DFT results

According to RPBE, Zn4HfSrSb4 [P2/m, #10] has a density of states within about 0.4 eV of the Fermi level of 0.364 states/eV per atom.

At the LAK level, a neutral vacant Nb site (VNb) in NbTaO5 [Pm, #6] (28-site supercell, all Δμ = 0 relative to the elemental phases) (remark: doubtful: it includes the strain energy of another functional's geometry) shows a formation energy of 16.03 eV.

At the DFT (r2SCAN) level, a neutral vacant S site (VS) (site 3 of 3) in Zn5S3SeTe [Cm, #8] (30-site supercell, all Δμ = 0 relative to the elemental phases) (remark: doubtful: it includes the strain energy of another functional's geometry) shows a formation energy of 4.17 eV.

At the HSE06@PBE level, Cd2SiGeO6 [R-3] shows a calculated band gap of 3.58 eV.

At the DFT (PBE) level, Cd2ZrO4 [Fd-3m] shows a calculated widest gap near the Fermi level of 2.124 eV and a calculated gap between filled and empty levels of 2.124 eV.

At the SevenNet-l3i5 (machine-learned potential) level, a neutral vacant O site (VO) (6-fold site) in orthorhombic perovskite NbKO3 (30-site supercell, all Δμ = 0 relative to the elemental phases) shows a formation energy of 4.71 eV.

At the DFT (PBE) level, VTa2C3 [Immm, #71] shows a volume of 10.6 Å³/atom.

At the DFT (LDA) level, a two-dimensional (2D) nanosheet of gray As (layer count 3) (remark: doubtful) shows a work function of 4.39 eV. In the lab, As (R-3m) shows a work function of 4.8 eV.

At the PBE+D3(BJ) level, TaBiS2Se2 [Cm, #8] shows a formation energy of -0.53 eV/atom.

At the DFT (PBE) level, NbTa2C3 [P-3m1, #164] shows a bulk modulus of 316 GPa.

According to DFT (PBE), a neutral H interstitial in LiBr [I4/mmm] (under +2% of biaxial strain in the (001) plane, 32-atom cell) has a largest shift of a host atom of 0.149 Å.

At the rSCAN level, NbTaN [P31m, #157] shows a density of states within about 0.4 eV of the Fermi level of 0.369 states/eV per atom.

At the PBE+D3(BJ) level, a two-dimensional (2D) nanosheet of NbSeTe [P63mc, #186] (1-layer slab) shows a mean distance to the nearest neighbour of 2.660 Å, a height between the outermost atoms of 3.517 Å and a lattice constant a of 3.533 Å.

At the DFT (r2SCAN) level, TaTiS2Se2 [C2/m] shows a calculated band gap of 0.00 eV.

At the DFT (PBEsol) level, a neutral vacant Rb site (VRb) in AuRbSe [Cmcm, #63] (+1.6% biaxial strain in the (100) plane, 24-atom supercell) (remark: doubtful: the moment doesn't fit the electron count, so bands are partly filled on this k-mesh) shows a net spin moment of the cell of 0.777 μB and a largest spin moment on one atom of 0.063 μB.

At the PET-OMAD-S (machine-learned potential) level, HgCdV12Ge2 [Fm-3, #202] shows a shear modulus (Hill average) of 54.62 GPa, a Young's modulus (Hill average) of 147.9 GPa, a highest zone-centre vibration of the computed cell of 258.2 cm⁻¹ and an energy of mixing from V6HgGe and V6CdGe in the Pm-3 structure of -0.259 meV/atom.

According to PBE+D3(BJ), ordered Ge0.5Si0.5P [Cm, #8] (remark: doubtful) has an electron effective mass of 0.32 m_e.

At the DFT (PBE) level, a Ta-for-Ti substitution (TaTi) (site 1 of 3) in TiSiC2 [P3m1, #156] (1 of 9 replaced) shows a net spin moment of the cell of 1 μB and a largest spin moment on one atom of 0.081 μB.

According to DFT (PBEsol), a neutral vacant N site (VN) (next to 1 Ge and 2 Si) in ordered Ge0.5Si2.5N4 [I-4, #82] (28-atom simulation cell) has a net spin moment of the cell of 0.999 μB and a largest spin moment on one atom of 0.160 μB.

At the DFT (PBE) level, the (10-10) surface of WMoC2 [P-3m1] (5.1 Å film) shows a density of states within about 0.2 eV of the Fermi level of 0.691 states/eV per atom.

According to DFT (PBEsol), ordered In0.5Ga0.5Sb [P3m1, #156] has a volume of 31.4 Å³/atom.

According to PBE+D3, a two-dimensional (2D) nanosheet of δ-GaSe [P63mc, #186] (1-layer slab) has an electron affinity of 3.62 eV. Experiment gives GaSe (phase not stated) an electron affinity of 3.35 eV.

At the DFT (PBEsol) level, the (010) surface of CuAl3 [C2/m] (8.4 Å film) shows a surface energy of 1.12 J/m2.

According to DFT (r2SCAN), a (110)-oriented surface of WSiO4 [I41md, #109] (6.5 Å thick film) has an electron affinity of 4.33 eV.

At the rev-vdW-DF2 level, ordered W0.25Mo0.75Te2 [P-6m2, #187] shows a lattice constant a of 3.535 Å and a lattice constant c of 28.16 Å.

According to DFT (PBE), Cu9NiPt2 [P4/mmm, #123] (remark: doubtful) has a density of states within about 0.4 eV of the Fermi level of 0.456 states/eV per atom.

At the r2SCAN+D4 level, the (100) surface of MgSb2O6 [P42/mnm] (4.7 Å film) shows an ionization potential of 8.42 eV.

At the DFT (PBEsol) level, a Si-for-Ge substitution (SiGe) (site 1 of 2) in ordered Sn0.25Ge0.75Se2 [P-4, #81] (1 of 6 replaced) shows a calculated widest gap near the Fermi level of 1.371 eV and a calculated gap between filled and empty levels of 1.371 eV.

At the DFT (r2SCAN) level, RuCoSi4 [Pmmn, #59] shows a formation energy of -0.37 eV/atom.

According to DFT (PBE), YInScAlN4 [P2/m] has a mean electronic relative permittivity of 8.537 and a long-wavelength refractive index (mean over directions) of 2.922.

At the DFT (PBE) level, an In-for-Si substitution (InSi) (next to 2 C) in Si2CGe [Pmm2, #25] (1 of 16 replaced) shows a substitution energy of 1.23 eV.

At the DFT (PBEsol) level, an Al-for-Si substitution (AlSi) in GeSi2O6 [C2, #5] (12.5% Al doping) shows a lattice constant a of 8.704 Å, a lattice constant b of 4.980 Å, a lattice constant c of 5.520 Å, a mean distance from the doped site to its 4 nearest neighbours of 1.746 Å and a change in volume per atom of 2.008 %.